First-principles data

Compound  Space group  Method  Remark  Bulk modulus [GPa]
tetragonal Ca2Sn2SeS3  I4/mmm, No. 139  GGA-PBEsol  -  60
orthorhombic CaMnOS  Cmc2_1, No. 36  PET-OMat-S (machine-learned potential)  not the ground state  65
Cs4TlCl5  I4  MACE-MPA-0 (machine-learned potential)  -  12
GaGeTe3  P-31m  LDA  -  29
orthorhombic AgAu5Cu  Imm2, No. 44  PET-OMat-S (machine-learned potential)  -  127
orthorhombic Li4Ba2AsP3  Amm2, No. 38  GGA-PBEsol  -  46
tetragonal CuAgGa2Se4  I-4, No. 82  PET-MAD-S 1.6+D3(BJ) (machine-learned potential)  -  62
monoclinic Hf4NbMoC4N2  C2, No. 5  PET-MAD-S 1.6 (machine-learned potential)  -  252
monoclinic Pb5S2SeTe2  C2/m, No. 12  PET-OMAD-S (machine-learned potential)  -  46
cubic MgAgCuIn  F-43m, No. 216  PET-OMat-S (machine-learned potential)  -  76
monoclinic TaNb3Ni2Si4  Cm, No. 8  r²SCAN  -  220
trigonal Zr10ZnCdPb6  P-31m, No. 162  PET-MAD-S 1.6 (machine-learned potential)  -  91